Calculated properties

- Th₂SeI₂ (R3̄m): r2SCAN+rVV10, harmonic lowest phonon frequency at cell-doubling wave vectors from r2SCAN (negative values denote imaginary modes) -11 cm⁻¹, highest Γ-point phonon frequency without LO-TO splitting (r2SCAN) 226 cm⁻¹, minimum optical phonon frequency at q = 0 (r2SCAN, imaginary given as negative) 62 cm⁻¹, highest lattice vibrational frequency from the r2SCAN meta-GGA 228 cm⁻¹, ω of the most imaginary phonon mode (vdW-corrected r2SCAN, negative, 0 if absent) -11 cm⁻¹
- Sr₃Zn₂Bi₄ (C2/m): r2SCAN+rVV10, harmonic lowest phonon frequency at cell-doubling wave vectors from r2SCAN (negative values denote imaginary modes) 25 cm⁻¹, highest Γ-point phonon frequency without LO-TO splitting (r2SCAN) 150 cm⁻¹, minimum optical phonon frequency at q = 0 (r2SCAN, imaginary given as negative) 38 cm⁻¹, r²SCAN mean phonon frequency 90 cm⁻¹, r2SCAN-calculated energy of zero-point motion 16.8 meV per atom, ratio of the frequencies just above and just below the lowest phonon gap in r2SCAN (1 for a gapless spectrum) 1